Simulation summary

When Zr substituting for Al in wurtzite AlN in P6$_{3}$mc (charge -1, spin 1, about C3v symmetry, nucleus: Al with 4 N at 1.83 to 1.90 Å, 3.2 Å from the atom with the most spin, mean of 6 alike) is calculated with DFT-HSE06 (remark: the isotropic part lacks core polarization), the smallest-magnitude principal component of A(²⁷Al) is 8.78 MHz, the aluminum-27 A-tensor principal value ranked second by magnitude is 9.98 MHz and the largest-magnitude principal component of A(²⁷Al) is 11.2 MHz. We ran r2SCAN on HSE06 geometries on Mg substituting for Si neighboring Ti substituting for Si in 4H-CSi in P6$_{3}$mc (4H polytype, charge -1, spin 1/2, on the quasi-cubic site of Si and the quasi-cubic site of Si, about C1 symmetry, nucleus: Mg with 4 C at 2.07 to 2.18 Å, part of the defect, 2.18 Å from the atom with the most spin) (remark: the isotropic part lacks core polarization) and found that its ²⁵Mg isotropic hyperfine coupling constant is 3.57 MHz and its anisotropic ²⁵Mg hyperfine coupling constant b (A∥ = a + 2b) is -3.14 MHz. When Mn_Al substitutional defect at a 30° Shockley partial with As core in AlAs in F$\bar{4}$3m (Burgers vector 1/6⟨112⟩, line along ⟨110⟩, glide plane (111), core structure: glide set, with its core atoms paired along the line, one defect per 16.1 Å of line) is calculated with HSE06 on r2SCAN geometries (remark: the same calculation in r2SCAN missed its lab check in Si; includes the potential of a charged line, which depends on the cell), the defect–dislocation binding energy at E$_{F}$ = E$_{V}$ + 0.68 eV, positive for attraction is 0.56 eV and the defect–dislocation binding energy at E$_{F}$ = E$_{V}$ + 1.34 eV, positive for attraction is 0.56 eV. When an O atom (bonded to 3 In and 1 Zn at 2.00 to 2.28 Å) in amorphous In-Zn oxide (In:Zn = 2:1) (defect-free, quenched sample 6) is calculated with LAK on r2SCAN geometries (remark: such values missed their lab check; a learned potential made the glass), the ¹⁷O quadrupole coupling constant (C_Q) is 2.20 MHz. We ran DFT-HSE06 on Br substituting for S in 1T-HfS$_{2}$ (remark: a further charge may be stable; this method missed its lab check) and found that its upper limit of the stable charge-state range is 1 e and its minimum stable charge state is 0.00 e. We ran r2SCAN-D4//ωB97X-D3(BJ) on the reactant complex of the gas-phase protolysis MoO$_{2}$I$_{2}$ + (CH$_{3}$)$_{3}$CNH$_{2}$ → MoO$_{2}$((CH$_{3}$)$_{3}$CNH)I + HI (S = 0) (remark: not checked against measurements) and found that its 298 K enthalpy referenced to the isolated reactants is -68.8 kJ/mol. We ran RPBE on a lone Hf adatom at a step of Rh(100) whose edge runs along a close-packed row and found that its energy at the lower step edge relative to the terrace is -0.451 eV. When Ti_Al at the Σ5(210)[001] STGB in RuAl (CsCl structure) (0.84 solute atoms/nm²) is calculated with RPBE (remark: not checked against measurements; the solute's site lies off the boundary plane), the ΔE$_{seg}$, most stable site, referenced to the like site in bulk RuAl (negative for binding) is -0.01 eV. We ran HSE06 on r2SCAN geometries on BaO$_{3}$Sn in Pm$\bar{3}$m (cubic perovskite phase, loaded in tension along [111] under uniaxial-stress conditions) (remark: past the first instability in r2SCAN; on a coarse k-mesh that may miss the band edges) and found that its band gap at the r2SCAN maximum stress is 0.00 eV. We ran a mean-field microkinetic model on r2SCAN+rVV10//rev-vdW-DF2 (worse than guessing on published processes) on thermal ALD of Ni on Ni(111) from Ni(dmap)2, then O2 (doses: 10 Pa for 2 s then 100 Pa for 10 s, with 5 s purges, dmap: 1-dimethylamino-2-propoxide) (remark: this model missed its lab check; the growth of metal is probably false, as such processes give oxides; the model has no sink for the precursor's carbon, so any that stays limits growth; saturation is unsure, as dense layers rebuild the surface; self-limited growth) and found that its net number of Ni atoms deposited per unit area per cycle at 300 °C is 2.7 atoms/nm² and its net number of Ni atoms deposited per unit area per cycle at 400 °C is 4.5 atoms/nm². When an In atom (bonded to 5 O and 1 H; to 5 O without the defect; 2.20 Å from the defect) at interstitial H (charge -1; as H on metal; nearest metals In at 1.9 Å, In at 2.2 Å, Ga at 2.8 Å, Zn at 2.9 Å and In at 2.9 Å) in amorphous 3:1:1 indium-gallium-zinc oxide is calculated with LAK on r2SCAN geometries (remark: such values missed their lab check, which had only other elements; a learned potential made the glass; usually not the lowest form at this charge), the ¹¹⁵In C_Q is -248 MHz. When an In atom (bonded to 5 O; 2.70 Å from the defect) at interstitial H (charge +1; as a hydroxyl; nearest metals Zn at 2.5 Å, Zn at 2.5 Å, In at 2.7 Å, In at 2.7 Å and In at 2.7 Å) in amorphous In-Ga-Zn oxide (In:Ga:Zn = 1:1:2) is calculated with DFT-r2SCAN (remark: not checked against measurements; a learned potential made the glass; includes a lasting rearrangement of the glass; without the cell's charged background, about 0.2 eV higher per unit of positive charge; with the core hole its sign may differ), the ΔE$_{B}$(In 1s, initial state) with respect to the pristine-film In average is -0.24 eV and the initial-state In 1s core-level binding energy shift relative to the same atom in the defect-free structure is 0.29 eV. When a freestanding (011)-oriented monoclinic Hf$_{0.5}$Zr$_{0.5}$O$_{2}$ (P21/c) thin film with a thickness of 8 cation layers (38 Å² surface cell with 1 × (3 O replaced with 2 N) on top and the same number on the bottom, alternating planes of Hf and Zr) is calculated with r2SCAN+rVV10 (remark: not checked against measurements; the k-mesh can miss a band edge), the electron affinity (EA) from the bulk conduction band minimum, higher-vacuum-level face is 1.09 eV and the bulk-referenced electron affinity (lower-vacuum-level side) is 1.05 eV. When the aqueous oxidation of the Si-Si bond of SiH2F-SiH3 (a cluster model of silicon) by H2O2 with HCl (3 further explicit waters, etchant at 1 mol/L, its parts already together, one-step oxidation) is calculated with PBE0-D3(BJ)/SMD//B3LYP-D4 (remark: this method missed its lab check), the complexation free energy at 25 °C (reactant complex minus separated reactants) is 19.2 kJ/mol, the relative Gibbs energy of the TS referenced to separated reactants (3 Si-O bonds formed, Si-Si bond broken, O-O bond broken, 2 H transferred, 25 °C) is 84.6 kJ/mol and the Gibbs free energy of the product complex relative to the separated reactants at 25 °C is -496.2 kJ/mol. When the band of the O-H stretch of OH bonded to two Hf (4 modes per cell) on hydroxylated monoclinic HfO$_{2}$(001) (bridging OH density 7.6 nm⁻²) (cell area 1.1 nm²) is calculated with r2SCAN+rVV10 (remark: such values missed their lab check in r2SCAN+rVV10), the intensity-weighted average harmonic wavenumber is 3819 1/cm, the fundamental frequency in the Morse oscillator model is 3633 1/cm and the ν̃_harm with H replaced by ²H is 2780 1/cm. When a Zn atom (bonded to 5 O; to 4 O without the defect; 2.60 Å from the defect) at interstitial H (charge -1; as a hydroxyl; nearest metals Ga at 2.3 Å, Ga at 2.5 Å, Ga at 2.6 Å, Zn at 2.6 Å and In at 2.6 Å) in amorphous 2:1:2 indium-gallium-zinc oxide is calculated with DFT-r2SCAN (remark: such values missed their lab check; a learned potential made the glass; metals trap two of the electrons, and in HSE06 such forms are almost never as stable as charge +1; includes a lasting rearrangement of the glass), the ⁶⁷Zn quadrupolar coupling constant C_Q is 20.5 MHz and the EFG asymmetry parameter η is 0.25.